Computed values

1. InGaZnO4 (amorphous, low density, 5.53 g/cm³), O atom (neighbours Ga at 1.77 Å (which has 3 O), In at 2.18 Å (5 O), In at 2.21 Å (5 O); 2.66 Å from the defect) at an O vacancy (charge +2; the missing O was bonded to 1 In, 1 Ga and 2 Zn; nearest metals Ga at 2.4 Å, In at 2.5 Å, Zn at 2.5 Å, Zn at 2.8 Å and Ga at 3.2 Å), 1 eV broadening, energy scale calibrated to ZnO's measured peak: r²SCAN with a full core hole (remark: such values missed their lab check; a learned potential made the glass) oxygen K-edge photoabsorption onset (defined by σ reaching 0.25 Mb) 531.03 eV, E_centroid (O K-edge XAS, 528–548 eV) 538.28 eV, position of the 1st of 4 absorption peaks at the O K edge 532.5 eV, absorption peak position E_peak at the O K edge (peak 2 of 4) 538.2 eV, O K-edge XANES peak position (peak 3 of 4) 540.6 eV, photon energy of the 4th of 4 absorption maxima at the oxygen K edge 545.8 eV
2. Ge(100)-(2×1), with one SH and one H on each dimer, and every SH on the same side of the row, band of the antisymmetric N-C stretch of CH3 bonded to N (3 modes per cell) at the reacting site after the step S-H* + Hf(NMe2)4 → S-Hf(NMe2)3* + HNMe2, 1.3 nm² cell: rev-vdW-DF2 (remark: the product may have lower forms) avg. bond length (stretching bonds) 1.453 angstrom
3. amorphous In-Ga-Zn oxide (In:Ga:Zn = 10:1:1), O atom (bonded to 3 In at 2.01 to 2.07 Å), defect-free, quenched sample 7: LAK on r²SCAN geometries (remark: such values missed their lab check; a learned potential made the glass) C_Q(¹⁷O) 5.06 MHz
4. CHC(ads) → CH(ads) + C(ads) on mixed-terminated (Al/Ru) RuAl(110): harmonic transition-state theory on r²SCAN+rVV10//rev-vdW-DF2 (remark: the same calculation in rev-vdW-DF2 missed its lab check on barriers; the slab's lower magnetic state isn't used) log10 k_fwd (s⁻¹) at 200 °C 1.1, log10 k_fwd (s⁻¹) at 300 °C 3.2, log10 k_fwd (s⁻¹) at 400 °C 4.7, log10(k_rev/s⁻¹) at 300 °C, per site at unit coverages -3.0